First-principles data

HfS₂(P-3m1):Re_Hf 4.17%, 6.2×10²⁰ cm⁻³, bulk layered material, ordered neutral dopants, lattice constants fixed at pristine r2SCAN+rVV10 values, SOC neglected by TASK on r2SCAN+rVV10 geometries (remark: not checked against measurements) → Re contribution to the conduction band minimum 16 %, CB edge exchange splitting (minority spin minus majority spin) -0.186 eV